DFT results

K2HSBr (space group P21/m, monoclinic) was studied in HSE12s, where its computed electronic band gap equals 4.59 eV.

A neutral Y monovacancy in Y2LuScO6 (space group P-6m2, hexagonal) (30-atom cell, from the pure elements) was studied in MACE-MPA-0+D3(BJ) (machine-learned potential), where its ΔE_f equals 11.74 eV.

Se substituting for C in AgNCO (space group P21/m) (1 in 8) was studied in PBE0-1/3, where its computed energy gap between occupied and unoccupied states equals 3.456 eV.

Within hybrid DFT (HSE06), Au3Ag3Al2 (space group P-62m) is found to have a computed electronic band gap of 0.00 eV.

Within hybrid DFT (HSE06), the (1 0 0) facet of MnCoNi2 (space group I4/mmm, tetragonal) (3.5 Å film) is found to have a computed electronic band gap of 0.00 eV.

HfTiTaPd (space group P4mm) was studied in rMS-RPBEl, where its density of states N(E) averaged over approximately E_F ± 0.4 eV equals 0.913 states/eV per atom.

The (1 0 0) facet of Ta9Nb2 (space group C2/m, monoclinic) (7.7 Å film) was studied in DFT (r2SCAN), where its E_vac − E_F equals 3.89 eV.

The (001) surface of HfCoGe (space group Pnma) (14.2 Å film) was studied in SevenNet-0 (machine-learned potential), where its γ_surf equals 1.94 J/m2.

A substitutional Se impurity at the P site in Cs3BP2 (space group C2/c, monoclinic) (1 in 8) was studied in DFT (r2SCAN), where its substitution energy equals 0.28 eV.

The (10-11) facet of RuNi2Cu2 (space group R-3m, rhombohedral) (6.6 Å film) was studied in hybrid DFT (HSE06) (remark: doubtful: it includes the strain energy of another functional's geometry), where its γ_surf equals 2.17 J/m2.

The (0 0 1) facet of beta-LiSn (space group I41/amd, tetragonal) (17.1 Å film) was studied in DFT (r2SCAN), where its γ_surf equals 0.69 J/m2.

The (0 1 0) facet of yttrium monocarbide (space group C2/m, monoclinic) (7.0 Å film) was studied in SevenNet-l3i5 (machine-learned potential), where its γ_surf equals 0.95 J/m2.

The (1 0 0) facet of potassium difluoroiodate (space group Pca21, orthorhombic) (12.4 Å film) was studied in hybrid DFT (HSE06), where its computed E_g^dir equals 5.822 eV.

The (1 0 0) facet of Ga4Al2AsSb5 (space group C2, monoclinic) (12.8 Å film) was studied in hybrid DFT (HSE06), where its computed E_g^dir equals 1.178 eV.

A neutral Sc monovacancy (13-fold site) in Mg3Sc4Rh (space group P4/mmm, tetragonal) (32-atom cell, from the pure elements) was studied in DFT (LDA) (remark: doubtful: it includes the strain energy of another functional's geometry), where its ΔE_f equals 2.00 eV.

Ga substituting for Zn (site 1 of 3) in Hf6CuZn5 (space group C2/m) (1 in 10) was studied in hybrid DFT (HSE06), where its substitution energy equals -0.74 eV.

Within DFT-PBEsol, the (1 0 0) facet of LaZnAl (space group Imm2, orthorhombic) (9.2 Å film) is found to have a γ_surf of 1.21 J/m2.

The (1 0 0) facet of ScRhCoSi2 (space group I-4m2, tetragonal) (3.8 Å film) was studied in optPBE-vdW, where its E_vac − E_F equals 4.67 eV.

Within hybrid DFT (HSE06), the (010) surface of SrY2Te4 (space group Cmcm) (14.2 Å film) is found to have a mean NN distance of 2.995 Å, a vertical distance between the film's topmost and bottommost nuclei of 13.99 Å and a separation of the closest pair of atoms of 2.778 Å.

Within DFT (r2SCAN), Cs substituting for Ba in BaPtBi3 (space group P1) (1 in 6) is found to have a substitution energy of 1.70 eV.

The (1 0 0) facet of CsLiCdTe2 (space group I-4m2, tetragonal) (6.9 Å film) was studied in DFT (r2SCAN), where its γ_surf equals 0.42 J/m2.

Within PET-OMAD-S (machine-learned potential), Au4Ag7Sb (space group C2/m, monoclinic) is found to have an atomic volume of 17.4 Å3/atom.

Within DFT-PBEsol, the (0 0 1) facet of BaTeS3 (space group Pnma, orthorhombic) (5.5 Å film) is found to have an electron affinity (EA) of 2.86 eV.

Within SevenNet-0 (machine-learned potential), Sc2PdPt8Bi (space group I4/mmm, tetragonal) (middle pair) is found to have a defect pairing energy (negative when pairing is favourable) of -0.012 eV.

ScCuSSe (space group C2/m, monoclinic) was studied in r2SCAN+D3(BJ), where its formation energy per atom equals -1.44 eV atom⁻¹.

Within DFT (r2SCAN), a thin (100)-oriented layer of Y2Ni2Sn (about 7 Å thick (on the ordered crystal's own axes)) is found to have an E_vac − E_F of 3.11 eV.

Within hybrid DFT (HSE06), the (100) surface of InAl2NP2 (space group Imm2) (3.8 Å film) is found to have a mean NN distance of 2.010 Å, a vertical distance between the film's topmost and bottommost nuclei of 2.809 Å and a separation of the closest pair of atoms of 1.794 Å.

ordered Mg1.75Cd0.25Rh (space group C2, monoclinic) (middle pair) was studied in rMS-RPBEl (remark: doubtful: it includes the strain energy of another functional's geometry), where its defect pairing energy (negative when pairing is favourable) equals 0.013 eV.

Within DFT (r2SCAN), a neutral O interstitial in MgZr3N (space group Pmmm) (30-atom cell) is found to have a density of states N(E) averaged over approximately E_F ± 0.4 eV of 0.569 states/eV per atom.

A neutral La-on-Zr antisite defect in LaZr2Ir2 (space group I4/mmm, tetragonal) (25-atom cell) was studied in HSEsol, where its density of states N(E) averaged over approximately E_F ± 0.4 eV equals 0.639 states/eV per atom.

A neutral N monovacancy (2-fold site) in BaN3Cl (space group P21/m, monoclinic) (30-atom cell) was studied in hybrid DFT (HSE06) (remark: doubtful: the result may have an error that comes from the set-up or the analysis), where its maximum atom-resolved spin moment equals 0.179 Bohr magnetons.

Ca3Bi3As2PSe2S (space group P1) was studied in DFT-PBEsol (remark: doubtful), where its static dielectric constant ε_0 equals 33.0.